| Compound | Symmetry | Method | Result |
|---|---|---|---|
| KCuMoCl6 | C2/c | HSE06 | sizes of the largest moments within atomic spheres (Mo) 2.05 μB; sizes of the largest moments within atomic spheres (Cu) 0.67 μB |
| Ce3CCl5 | C2/c | HSE06 | sizes of the largest moments within atomic spheres (Ce) 0.94 μB |
| TaVO4 | I41md | HSE06 | sizes of the largest moments within atomic spheres (V) 1.54 μB |
| TlBiVI6 | P312 | HSE06 | sizes of the largest moments within atomic spheres (V) 2.69 μB |
| Li3VSiO4(CO3) | P21/m | HSE06 | sizes of the largest moments within atomic spheres (V) 1.53 μB |
| MnP4O12 | Pbcn | HSE06 | sizes of the largest moments within atomic spheres (Mn) 2.57 μB |
| Cs3Na2YF9 | P-3m1 | HSE06 | sizes of the largest moments within atomic spheres (F) 0.34 μB |
| TiNbO4 | Cm | HSE06 | sizes of the largest moments within atomic spheres (Ti) 0.60 μB |
| RbAgBiCl6 | C2 | HSE06 | sizes of the largest moments within atomic spheres (Ag) 0.43 μB; sizes of the largest moments within atomic spheres (Cl) 0.13 μB |
| NpO2(SeO3) | P21/m | HSE06 | sizes of the largest moments within atomic spheres (Np) 0.78 μB |
| NaCu6InO8 | Pm-3 | HSE06 | sizes of the largest moments within atomic spheres (Cu) 0.68 μB |
| CoAlTeO6 | C2/c | HSE06 | sizes of the largest moments within atomic spheres (Co) 3.18 μB |
| FeAmTeO6 | P-31c | HSE06 | sizes of the largest moments within atomic spheres (Am) 5.46 μB; sizes of the largest moments within atomic spheres (Fe) 4.04 μB; sizes of the largest moments within atomic spheres (O) 0.11 μB |
| KNi4(PO4)3 | Pnnm | HSE06 | sizes of the largest moments within atomic spheres (Ni) 1.72 μB |
| alpha-Co2P2O7 | P21/c | HSE06 | sizes of the largest moments within atomic spheres (Co) 2.66 μB |
| Bi3B6O14 | P1 | HSE06 | sizes of the largest moments within atomic spheres (O) 0.20 μB |